r2SCAN meta-GGA predicts that H segregated at the Σ7 (321)[-111] symmetric tilt grain boundary in fcc Rh (Rh-site substitution, d = 0.2 Å from the GB plane, GB area per solute 0.81 nm²) (remark: this method missed its lab check; the solute relaxes over 1 Å off that site) has an E_seg vs. interstitial solute in bulk Rh (E_seg < 0: segregation favored) of 0.61 eV.